DFT results

α-quartz silicon(IV) oxide (space group P3_221, trigonal), sulfur-vacancy pair (S_O–V_Si), charge 0, atom: S with 2 O at 1.62 Å and 1 Si at 2.47 Å, part of the defect
functional: PBEsol ΔSCF on r2SCAN geometries
remark: such values missed their lab check, which had only other elements
core-level S 2p binding-energy shift (relative to S on O's site at charge 0): 4.07 eV

amorphous InGaZnO4, O atom (bonded to 1 In, 1 Ga and 1 Zn; 3.46 Å from the defect) at interstitial H (charge -1; as a hydroxyl; nearest metals Zn at 2.4 Å, Ga at 2.6 Å, In at 2.6 Å, In at 2.9 Å and Zn at 3.2 Å)
functional: HSE06 on r2SCAN geometries
remark: such values missed their lab check; a learned potential made the glass; it may ionize in a larger cell; metals trap two of the electrons, and in HSE06 such forms are almost never as stable as charge +1; includes a lasting rearrangement of the glass
quadrupole coupling C_Q of ¹⁷O: 5.82 MHz